First-principles data

Within LDA, the (001) facet of Mg2C3 (dimagnesium tricarbide) in Pnnm (9.3 Å film) is found to have a valence band maximum below the vacuum level of 3.91 eV. Within vdW-DF-cx, RhRb2Cs2O4 in Cm is found to have an average volume per atom of 22.1 Å3/atom. A neutral Ge-on-Si antisite (next to 4 Sn) in Sn2Ge5Si5 in P-4m2 (48-atom cell) was studied in r2SCAN, where its avg. 1NN radial relaxation around the defect (+ outward, − inward) equals 0.030 Å and its max. displacement of host atoms equals 0.030 Å. W3NbS4Te4 in Pm was studied in r²SCAN+D3(BJ), where its lattice constant a equals 5.858 Å, its lattice parameter b equals 3.389 Å and its unit-cell edge length c equals 13.46 Å. Within SOGGA, Co substituting for Ni (4-fold site) in Ga2Ni4La2Ca in C2/m (1 in 12) is found to have a density of states within about 0.4 eV of the Fermi energy of 0.713 states/eV per atom. Sn substituting for Cu in chalcopyrite copper aluminium disulphide (1 in 10) was studied in r²SCAN+D3(BJ)-ATM, where its M_tot per cell equals 0.927 μB and its largest atomic spin magnetic moment equals 0.196 μB. HgLi2Br4 in I-4 was studied in PBEsol, where its elastic modulus C44 equals 7.31 GPa, its polycrystalline Poisson's ratio ν (Hill average) equals 0.321, its longitudinal wave velocity of the polycrystalline aggregate equals 2.071 km/s, its speed of sound (shear waves, polycrystal) equals 1.064 km/s and its Debye temperature (elastic) equals 116.4 K. Within HSE03, the (110) facet of Ir2Y3Mg in P4/mmm (9.8 Å film) is found to have a density of states within about 0.2 eV of the Fermi energy of 0.628 states/eV per atom. Within r2SCAN, WTaHf2Si2 in Pmn2_1 is found to have an average volume per atom of 16.9 Å3/atom. Within r2SCAN, Ta substituting for Ti in Hf4TiC5 in I4/m (1 in 4) is found to have a ΔE_sub of -0.16 eV. The (11-20) surface of MgLaPdAg in R3m (9.3 Å film) was studied in r2SCAN, where its surface energy equals 0.99 J m⁻². Within r2SCAN, FeMnCaSi2 in I-4m2 is found to have a lattice constant a of 3.867 Å and a unit-cell edge length c of 10.57 Å. A neutral Te-on-In antisite in a sheet of InSb2Te4 (28-atom cell) was studied in HSE06, where its density of states within about 0.4 eV of the Fermi energy equals 0.275 states/eV per atom. The (110) facet of AlRuMnTi in F-43m (4.2 Å film) was studied in MS-B86bl (remark: doubtful), where its density of states within about 0.2 eV of the Fermi energy equals 0.664 states/eV per atom, its DOS spin polarization near EF equals -31.18 % and its largest atomic spin magnetic moment equals 3.301 μB. Within HSE06, the (100) facet of Ni3Al (trinickel aluminide) in Pmmn (8.1 Å film) (remark: doubtful: it includes the strain energy of another functional's geometry) is found to have a surface energy of 2.00 J m⁻². A (001)-oriented film of Ga2V2Nb (about 10 Å thick ({110} on the underlying tetragonal axes)) was studied in LDA, where its density of states within about 0.2 eV of the Fermi energy equals 1.057 states/eV per atom, its DOS spin polarization near EF equals -0.39 % and its largest atomic spin magnetic moment equals 0.913 μB. The (010) facet of PtCa2P in Amm2 (4.3 Å film) was studied in PBEsol, where its work function equals 2.05 eV. Within MGGAC, the (10-11) facet of Ca4Se3 in R-3m (10.6 Å film) is found to have a work function of 4.00 eV. Within r2SCAN, PdFe7B4 in Immm (close pair) is found to have a closest separation of the Pd atom pair of 2.578 Å. Within r2SCAN, Nb8B4Sn2SeS in Imm2 is found to have a ΔEf of -0.72 eV atom⁻¹. The (001) facet of InRh4Se8 in F-43m (15.8 Å film) was studied in r²SCAN+D3(BJ)-ATM, where its work function equals 5.40 eV. Within r²SCAN+D3(BJ), Lu substituting for Sb in rhombohedral diantimony tritelluride in R-3m (1 in 14) is found to have a lattice constant a of 4.282 Å, a unit-cell edge length c of 31.05 Å, an average nearest-neighbor distance at the 6-coordinate dopant site of 3.026 Å and a volumetric strain based on volume per atom of 0.476 %. Neutral C at an interstitial site in AgSrSi in P6_3/mmc (24-atom cell) was studied in rev-vdW-DF2, where its density of states within about 0.4 eV of the Fermi energy equals 0.592 states/eV per atom. TaZr4N4 in I4/m was studied in PBEsol, where its computed band gap equals 0.00 eV.